Computed values

tetragonal (P4mm) PbTiO3(001) sandwiched between short-circuited Pt(001) electrodes (17 cation planes, terminated by PbO, fcc Pt lattice-matched to the film, abrupt interfaces, single-domain polarization, all outermost cations at the top interface substituted by Ba, downward polarization (away from the top)) was studied in HSE06 band edges on the r2SCAN+rVV10 line-up (remark: this method missed its lab check), where its electron SBH at the interface on the tail side of the polarization vector equals 2.03 eV, its electron Schottky barrier height with polarization pointing toward the interface equals 1.41 eV, its φ_Bp at the interface where P points from the electrode into the film equals 0.90 eV and its p-type SBH (polarization into the interface) equals 1.52 eV.
Within hybrid DFT (HSE06), Cd on In's site next to Se on P's site in zinc-blende InP [F-43m] (in its lowest form at each charge) is found to have a defect relaxation volume for q = 0 of 6.8 Å³, a biaxial strain coefficient of the formation energy, (001) plane, tensile strain positive, charge state q = 0 of -27 meV/%, a strain derivative of the defect formation energy for uniaxial stress along [110] (tensile strain positive), charge state 0, minimum over defect orientations of -15 meV/% and a strain derivative of the defect formation energy for uniaxial stress along [110] (tensile strain positive), charge state 0, maximum over defect orientations of -12 meV/%.
Cl on C's site next to vanadium (V, which isn't a vacancy) on Si's site in 4H-SiC [P63mc] (on the quasi-cubic site of C and the quasi-cubic site of Si, net spin 3 μB at charge +1 and 2 μB at charge 0) was studied in DFT (r2SCAN) (remark: the spin is unsure; such values missed their lab check), where its energy released on relaxing charge state +1 from the equilibrium geometry of charge state 0 to its own equals 0.40 eV, its dimensionless Huang–Rhys coupling constant S for the defect relaxing in charge state +1 from its charge 0 geometry equals 7.2, its 1D effective phonon energy ħΩ, charge +1, +1/0 CCD equals 47 meV, its energy released on relaxing charge state 0 from the equilibrium geometry of charge state +1 to its own equals 0.23 eV, its dimensionless Huang–Rhys coupling constant S for the defect relaxing in charge state 0 from its charge +1 geometry equals 4.0 and its 1D effective phonon energy ħΩ, charge 0, +1/0 CCD equals 44 meV.
The band of the umbrella of CH3 bonded to N (2 modes per cell) at the reacting site after the step N-H* + Mo(NtBu)2(NMe2)2 → N-Mo(NtBu)2(NMe2)* + HNMe2 on β-Si3N4(0001) with 6.0 NH2 and 6.0 NH per nm² (1.5 nm² cell) was studied in rev-vdW-DF2 (remark: such values missed their lab check in r2SCAN+rVV10; the product may have lower forms), where its intensity-weighted average harmonic wavenumber equals 1401 cm-1.
A C atom (in C10H14CuO4; bonded to H and 2 C, and to Cu of the surface) of the adsorbed product of the step Cu(acac)2 → Cu(acac)* + acac* on clean Cu(111) (surface coverage 1.14 nm⁻²) was studied in r2SCAN on r2SCAN+rVV10 geometries (remark: the product may have lower forms), where its ground-state Bader charge of C equals -0.15 e, its C Bader charge (core-hole state, incl. hole charge) equals -1.23 e and its increase in the adsorbate's Bader electron population with the core hole (an overestimate of the charge transfer) equals 0.65.
Within r2SCAN+rVV10, the reaction O-H* + O-ZnEt* → (O)2Zn* + C2H6 (later ligand exchange; following O-H* + ZnEt2 → O-ZnEt* + C2H6; the grafted Zn is bonded to one O and one OH of the surface) on hydroxylated rutile-SnO2(110) carrying 4.7 terminal OH nm⁻² and 4.7 bridging OH nm⁻² (periodic surface cell, 1.29 nm²) (remark: this method missed its lab check on barriers; sensitive to the slab's thickness) is found to have an activation energy E_a of 0.75 eV and a reverse barrier from the adsorbed products of 0.78 eV.
the third intermediate in the aqueous cleavage of the Si-O bond of SiF3-OTi(OH)3 (a cluster model of a silicate of Ti) by F⁻ (3 further explicit waters, etchant at 1 mol/L, associative path; at this point: adduct) was studied in B3LYP-D4/C-PCM, where its length of the Si–O bond to the leaving group equals 1.787 angstrom.
An O atom (bonded to 2 Ga and 2 Zn; 3.06 Å from the defect) at interstitial H (charge -1; as H on metal; nearest metals Zn at 1.6 Å, Zn at 1.7 Å, Zn at 2.8 Å, Ga at 3.0 Å and Zn at 3.1 Å) in amorphous Ga-Zn-O with Ga:Zn = 2:1 was studied in HSE06 on r2SCAN geometries (remark: such values missed their lab check; a learned potential made the glass; usually not the lowest form at this charge), where its ¹⁷O quadrupole coupling constant (C_Q) equals -1.60 MHz.
the elementary reaction Al(CH3)2(ads) + ZrBr4(ads) → Al(CH3)2Br(ads) + ZrBr3(ads) on the Al-terminated (110) surface of ZrAl3 (D0_23) was studied in harmonic transition-state theory on RPBE//rev-vdW-DF2, where its log10 of the site-normalized forward rate constant in s⁻¹ at unit coverages, 200 °C equals 4.5, its log10 of the site-normalized forward rate constant in s⁻¹ at unit coverages, 300 °C equals 5.9, its log10 of the site-normalized forward rate constant in s⁻¹ at unit coverages, 400 °C equals 6.8 and its lg(k_rev/s⁻¹) at 300 °C, site-normalised, unit coverages equals 8.3.
Within optB88-vdW//rev-vdW-DF2, the reaction Ni(CH2CHCH2)2* → Ni(CH2CHCH2)* + CH2CHCH2* on Ni-terminated δ-Ni2Si(100) (axes b < a < c) precovered with 22.9 Ni per nm² (1.05 nm² cell) (remark: the same calculation in rev-vdW-DF2 missed its lab check on clean surfaces' barriers; no saddle, as the path falls straight to the products) is found to have an energy of the highest point on the proposed path relative to the gas-phase reactant of -3.47 eV.
Within TASK, a near-interface Ge vacancy in GeO2/Ge(001) (2.1 Å into Ge from interface 1, 4-fold Ge-coordinated site) (remark: one site in one model; one charge is only metastable; the defect moves or rebonds away from this site; includes a wider rearrangement of the stack; its rebonding leaves an atom further out short of a bond; not converged with the cell's size; the same calculation in HSE06 missed its lab check) is found to have a trap energy E_T − E_V for the -2/-4 transition, referenced to the Ge valence band of 1.14 eV.
Within RPBE on rescaled PBEsol geometries, manganese as a solute on the (0001) face of ruthenium (Ru) [P63/mmc] (manganese replacing a surface-layer ruthenium atom in the middle of the terrace, one solute per 8.1 Å of step, for the close-packed B step with a triangular microfacet on unreconstructed vicinal (01-19), terraces of mean width 10.5 Å separated by alternating A and B steps) is found to have a Mn magnetic moment of 3.4 μB.
Within optB88-vdW//rev-vdW-DF2, the reaction Cu(Me-amd)* → Cu(CH3NC(CH3)NCH2)* + H* on Al-terminated θ-CuAl2(001) precovered with 21.9 Cu per nm² (1.46 nm² cell, Me-amd: N,N'-dimethylacetamidinate) (remark: the same calculation in rev-vdW-DF2 missed its lab check on clean surfaces' barriers; the layer has a lower arrangement that the search missed; the surface itself rearranges; counts from the reactant's rearranged layer; the top may be too high, as its layer is in a higher form than the reactant's; the layer is metastable; the clean surface was searched harder than the layer; the clean surface's value is doubtful) is found to have a ΔE_TS relative to the clean surface (gas-phase reference for both) of 0.88 eV.
A Hf atom (bonded to 5 O at 2.00 to 2.11 Å; 2.1 Å from the defect's centre; 3.8 Å into the amorphous Hf0.5Zr0.5O2 from the SiO2/Hf0.5Zr0.5O2 interface nearest the channel's lower face) at an O vacancy (charge 0; 2.8 Å into the amorphous Hf0.5Zr0.5O2 from the SiO2/Hf0.5Zr0.5O2 interface nearest the channel's lower face) in a stack of Hf0.5Zr0.5O2/SiO2 on Si(001) was studied in r2SCAN ΔSCF on HSE06 geometries (remark: atoms' shifts narrowly missed their lab check; one small model of the interface; without the defect, a final state kept from drawing electrons into an empty level; a final state kept from drawing electrons into an empty level; the frozen core made Hf's shifts 21% too large in test molecules), where its Hf 4f core-level shift relative to the same atom in the defect-free structure equals -0.38 eV.
The reaction O-Mn(iPr-amd)* + H2O + H2O → O-Mn(OH)* + HiPr-amd + H2O (co-reactant's ligand exchange; following O-H* + Mn(iPr-amd)2 → O-Mn(iPr-amd)* + HiPr-amd; the grafted Mn is bonded to one O and one OH of the surface; iPr-amd = N,N'-diisopropylacetamidinato) on SiO2(101) surface (α-cristobalite) bearing 4.9 OH/nm² as single silanols (periodic surface cell, 1.63 nm²) was studied in r2SCAN+rVV10, where its Bader atomic charge Q(Mn) of the reacting atom in the transition-state structure equals 1.50 e.
the decomposition of surface-bound CH3CCHC(CH2)O to surface-bound CH2C(O)CHC and CH3 on aluminum-terminated Ni2Al3(10-11) was studied in r2SCAN+rVV10//rev-vdW-DF2 (remark: the same calculation in rev-vdW-DF2 missed its lab check), where its activation barrier relative to the adsorbed reactant equals 0.99 eV.